DFT results

Crystal & Symmetry & Case & Method & Remark & Result \\
\hline
As on Ga's site with added H near the interface of Al2O3 on As-terminated In0.5Ga0.5As(001) & - & 2.3 Å below the upper Al2O3/As-terminated In0.5Ga0.5As(001) interface (interface 1), in the In0.5Ga0.5As & TASK & one site in one model; shallow levels aren't counted & equilibrium trap charge state with the Fermi level at Ev of In0.5Ga0.5As 1 e; thermodynamically stable charge state at EF = E_CBM in In0.5Ga0.5As -1 e \\
rutile titanium dioxide & P42/mnm, #136 & Ga-H pair (Ga(Ti)–H(i)), charge -1, spin 1/2, about C1 symmetry, nucleus: Ti with 6 O at 1.86 to 2.05 Å, 2.88 Å from the atom with the most spin & PBEsol on HSE06 geometries & hardly checked against measurements for such a metal; the orbital term is left out, and may be large & dipolar hyperfine constant T for ⁴⁷Ti (A∥ = a_iso + 2T) -1.44 MHz \\
germanium-I & - & N-O pair (N(Ge)–O(i)), at the measured lattice, charge 0, spin 1/2, about C1 symmetry, nucleus: O with 2 Ge at 1.77 to 1.80 Å, part of the defect, 3.48 Å from the atom with the most spin & PBEsol on HSE06 geometries & - & CQ(¹⁷O) -6.35 MHz; ∫(ρ↑ − ρ↓) dV over the atom's Voronoi cell 0.008 electrons \\
WS2 & - & recoiling W atom, 2H polytype, bonded to 6 S, 150-atom cell at 0 K, at r2SCAN+rVV10's lattice, kicked about 3° off the line of one of its bonds, away from that neighbour, 42° from pointing at a bonded neighbour, 47° from the c axis, on a line that passes 1.3 Å from the S atom 3.8 Å ahead, one trajectory after a recoil of 20.6 eV & r2SCAN molecular dynamics & - & PKA kinetic energy at t = 93.05 fs 2.22 eV; PKA kinetic energy at t = 142.19 fs 0.97 eV; PKA kinetic energy at t = 209.08 fs 0.21 eV; PKA kinetic energy at t = 316.09 fs 0.78 eV; PKA kinetic energy at t = 470.03 fs 0.01 eV; PKA kinetic energy at t = 708.54 fs 0.20 eV \\